Calculated properties

formula  symmetry  case  functional  remark  result
tungsten disilicide  #139  Zr_W at the (110) stacking fault, one half-crystal displaced by 1/4[11̄1] relative to the other  DFT-r2SCAN  not checked against measurements  ΔE_seg (site adjacent to the fault plane, nearest position, negative = segregation favored) -0.265 eV; E_seg at the most stable site near the fault, negative for binding -0.303 eV
gallium(III) nitride  #186  Ti_Ga at the (101̄0) IDB* inversion domain boundary, q = +1  HSE06 on r2SCAN geometries  not checked against measurements  ΔE_seg (site adjacent to the fault plane, nearest position, negative = segregation favored) -0.088 eV; E_seg at the most stable site near the fault, negative for binding -0.139 eV
carbon  #227  interstitial sodium at a coherent (111) twin boundary, q = +1  DFT-r2SCAN  not checked against measurements  segregation energy at the lowest-energy site in the fault (negative = bound) -3.078 eV
Si  Fd-3m  N on Si's site at the coherent twin boundary on (111), charge +1  r2SCAN (VASP)  not checked against measurements  ΔE_seg (site adjacent to the fault plane, nearest position, negative = segregation favored) 0.018 eV; E_seg at the most stable site near the fault, negative for binding -0.001 eV
copper  #225  Be solute atom at an Cu lattice site, coherent TB on (111),  DFT-r2SCAN  not checked against measurements  ΔE_seg (site adjacent to the fault plane, nearest position, negative = segregation favored) -0.031 eV
InAs  F-43m  Cd on In's site at the coherent twin boundary on (111), a rotation twin, charge -1  PBEsol on r2SCAN geometries  not checked against measurements  dopant segregation energy at the site closest to the fault plane, taken from the side of the polar fault with the lower dopant energy, negative values meaning segregation is favored 0.003 eV; minimum segregation energy over sites near the planar fault, for the side of the polar fault on which the defect has the lower energy, negative if bound to the fault 0.000 eV
single P-for-Ti substitution 4.2 Å deep in the Si-terminated C49-TiSi₂(021) slab  -  axes a < c < b, P relaxes off the site  r2SCAN+rVV10 on rescaled rev-vdW-DF2 geometries  the same calculation in rev-vdW-DF2 missed its lab check on pure metals; the real surface would probably be partly covered by its own adatoms; reference state: metastable, as a structure with a displaced host atom lies over 1 eV lower  energy of the impurity at this site relative to the same kind of site 4.5 Å deep (negative means more stable here) -0.51 eV
IrAl  #221  platinum on an iridium site at an antiphase domain boundary lying on (110), fault vector 1/2[11̄1], slid laterally off the ideal configuration  PBEsol on r2SCAN geometries  not checked against measurements  ΔE_seg (site adjacent to the fault plane, nearest position, negative = segregation favored) -0.811 eV
indium(III) nitride  #186  antimony on an indium site at an I1-type (0001) stacking fault, q = 0  PBEsol on r2SCAN geometries  not checked against measurements; the reference site may not be converged; the charge may not stay on the guest  ΔE_seg (site adjacent to the fault plane, nearest position, negative = segregation favored) -0.066 eV
RhAl  Pm-3m  Pt on Al's site at the antiphase boundary on (110), with a shift of 1/2[1-11], after sliding sideways from the ideal structure  PBEsol on r2SCAN geometries  not checked against measurements; the reference site may not be converged  ΔE_seg (site adjacent to the fault plane, nearest position, negative = segregation favored) -0.180 eV
iridium  #225  cobalt replacing iridium at the intrinsic stacking fault on the (111) plane  RPBE on r2SCAN geometries  not checked against measurements  ΔE_seg (site adjacent to the fault plane, nearest position, negative = segregation favored) -0.178 eV
Ge  Fd-3m  interstitial K at the extrinsic stacking fault on (111), charge +1  PBEsol on rescaled r2SCAN geometries (VASP)  not checked against measurements  ΔE_seg (most stable site in or adjacent to the fault, < 0 if bound) -1.160 eV
gallium(III) arsenide  #216  C_Ga at the ESF on the (111) plane, q = +1  PBEsol on rescaled r2SCAN geometries (VASP)  not checked against measurements; uncertain by about 0.005 eV from the potential step across the fault  dopant segregation energy at the site closest to the fault plane, taken from the side of the polar fault with the lower dopant energy, negative values meaning segregation is favored -0.016 eV; minimum segregation energy over sites near the planar fault, for the side of the polar fault on which the defect has the lower energy, negative if bound to the fault -0.034 eV
single C-for-Co substitution 0.1 Å under the mixed Co–Si termination of CoSi(100)  -  C shifts off the site during geometry optimization  r2SCAN+rVV10 on rescaled rev-vdW-DF2 geometries  the same calculation in rev-vdW-DF2 missed its lab check on pure metals; the slab may have a lower magnetic state; reference state: run without spin, though it may be magnetic  energy of the impurity at this site relative to the same kind of site 4.3 Å deep (negative means more stable here) -2.24 eV
gallium(III) phosphide  #216  arsenic on a phosphorus site at an antiphase domain boundary lying on (110), translated along the interface relative to the ideal geometry, total charge 0  HSE06 on r2SCAN geometries (VASP)  not checked against measurements; the reference site may not be converged  ΔE_seg (site adjacent to the fault plane, nearest position, negative = segregation favored) 0.023 eV; E_seg at the most stable site near the fault, negative for binding -0.008 eV
ruthenium aluminide  #221  Ga_Al at the unstable stacking fault (USF) of the [001](110) slip system  RPBE on r2SCAN geometries  not checked against measurements; the straight path's top, though a path that relaxes sideways is lower  ΔE_seg (site adjacent to the fault plane, nearest position, negative = segregation favored) -0.136 eV
zinc(II) selenide  #216  Se vacancy at the intrinsic (111) stacking fault, q = 0  DFT-r2SCAN  not checked against measurements  ΔE_seg (site adjacent to the fault plane, nearest position, negative = segregation favored) -0.001 eV; E_seg at the most stable site near the fault, negative for binding -0.026 eV
rhodium metal  #225  Sc solute atom at an Rh lattice site, coherent TB on (111),  DFT-r2SCAN  not checked against measurements  ΔE_seg (site adjacent to the fault plane, nearest position, negative = segregation favored) -0.064 eV; E_seg at the most stable site near the fault, negative for binding -0.132 eV
tungsten  #229  Nb substituting for W at the unstable stacking fault for 1/2[11̄1] slip on (110)  PBEsol on r2SCAN geometries  not checked against measurements  ΔE_seg (site adjacent to the fault plane, nearest position, negative = segregation favored) -0.019 eV
ruthenium metal  #194  Te_Ru at the (0001) I2 stacking fault  DFT-r2SCAN  not checked against measurements; the reference site may not be converged  ΔE_seg (site adjacent to the fault plane, nearest position, negative = segregation favored) -0.908 eV
tantalum metal  #229  Si solute atom at an Ta lattice site, coherent TB on (112),, after shear displacement parallel to the boundary plane, starting from the ideal structure  PBEsol on r2SCAN geometries  not checked against measurements  ΔE_seg (site adjacent to the fault plane, nearest position, negative = segregation favored) -0.201 eV
Cu in place of one Si atom in the top plane of the Si-terminated ZrSi2(021) surface  -  axes c < a < b  r2SCAN+rVV10 on rescaled rev-vdW-DF2 geometries  the same calculation in rev-vdW-DF2 missed its lab check on pure metals; reference state: run without spin, though it may be magnetic  energy of the impurity at this site relative to the same kind of site 5.6 Å deep (negative means more stable here) 0.35 eV
aluminum  #225  Co substituting for Al at the unstable stacking fault for 1/6[112̄] slip on (111)  DFT-r2SCAN  not checked against measurements  ΔE_seg (site adjacent to the fault plane, nearest position, negative = segregation favored) 0.014 eV; E_seg at the most stable site near the fault, negative for binding -0.048 eV; Δγ per 1% of sites (dilute random solution estimate) 1.5 mJ/m²
B in place of one Nb atom 1.2 Å below the Si-terminated NbSi2(10-12) surface  -  B relaxes off the site  BEEF-vdW on rescaled rev-vdW-DF2 geometries  the same calculation in rev-vdW-DF2 missed its lab check on pure metals; metastable, as the impurity lies lower away from the site; reference state: metastable, as the impurity lies lower away from the site  energy of the impurity at this site relative to the same kind of site 4.1 Å deep (negative means more stable here) -1.65 eV